Computed values

| Compound | Space group | System | Method | Remark | Pair interaction energy E_int (negative values indicate attraction) [eV] |
|---|---|---|---|---|---|
| Ru2Al11Pb | #1 | two solute atoms far from each other | HSE06 | doubtful: it includes the strain energy of another functional's geometry | -0.204 |
| Ti2V13W12 | #139 | dopants close together | TM | doubtful: it includes the strain energy of another functional's geometry | -0.037 |
| Ta6SbAs8P3 | #1 | dopants close together | r2SCAN+SOC | doubtful: it includes the strain energy of another functional's geometry | -0.049 |
| VIn7Se8 | #6 | dopant pair: middle | r2SCAN0 | doubtful: it includes the strain energy of another functional's geometry | 0.044 |